* Ag2SiSeTe2 (space group Cmc21), (010) surface, 11.1 Å film: HISS CBM depth below vacuum 3.91 eV
* TaS2H (space group R3m), I substituting for S (site 1 of 2), 1 in 14: DFT (LDA) (remark: doubtful: it includes the strain energy of another functional's geometry) substitution energy 1.85 eV
* orthorhombic silicon disulfide (space group Ibam), I at the S position (I$_{S}$), 1/24 substitution: DFT (LDA) (remark: doubtful: it includes the strain energy of another functional's geometry) substitution energy 1.88 eV
* La$_{5}$Cu$_{4}$P$_{4}$O$_{4}$Cl$_{2}$ (space group I4/mmm), neutral P on the Cl site (P$_{Cl}$), calculated in a cell of 38 atoms: DFT-HSE06 (remark: doubtful: a missing or small moment may come from starting with too little spin, or none) density of states within about 0.4 eV of the Fermi energy 0.298 states/eV per atom
* beta-lead dioxide (space group P4$_{2}$/mnm), Ta at the Pb position (Ta$_{Pb}$), 1/8 substitution: DFT-PBEsol substitution energy -7.12 eV
* In3Ga4AlAs8 (space group Amm2): SCAN+rVV10 computed maximum gap around the Fermi energy 0.369 eV, computed HOMO-LUMO gap 0.369 eV
* CsHgBrI$_{2}$ (space group P2$_{1}$/m), (010) facet, 10.1 Å thick film: DFT-HSE06 CBM depth below vacuum 3.39 eV
* ZrV$_{4}$Mo (space group F-43m), Cr at the vanadium position (Cr$_{V}$), 1/16 substitution: DFT-PBEsol density of states within about 0.4 eV of the Fermi energy 1.211 states/eV per atom
* BaPdIn (space group P-62m), (10-10) facet, 13.4 Å thick film: r2SCAN+D3(BJ) (remark: doubtful) density of states within about 0.2 eV of the Fermi energy 0.546 states/eV per atom
* NiCu15 (space group P-6m2), neutral Cu vacancy (site 3 of 5), 48-atom cell: HSEsol density of states within about 0.4 eV of the Fermi energy 0.252 states/eV per atom
* RhAsP (space group P1), neutral Rh on the P site (Rh$_{P}$) (site 2 of 2), calculated in a cell of 36 atoms: DFT-r2SCAN mean outward relaxation of the nearest neighbours around the defect 0.065 Å, maximum atomic displacement in the host lattice 0.103 Å
* Sc4TiO4Se4 (space group C2/m), (100) surface, 13.1 Å film: DFT-HSE06 VBM depth below vacuum 4.06 eV